Simulation summary

formula & symmetry & method & R at 589 nm [%] & optical constant n at 589 nm & imaginary part of the refractive index at 589 nm & optical constant n at 193 nm & imaginary part of the refractive index at 193 nm \\
\hline
WCs3O8 & I-42m & PBEsol & 8.930 & 1.852 & 0.003 & 2.068 & 0.771 \\
MgCu2SiSSe3 & Cm & LC-ωPBE & 11.73 & 2.042 & 0.000 & 2.410 & 0.000 \\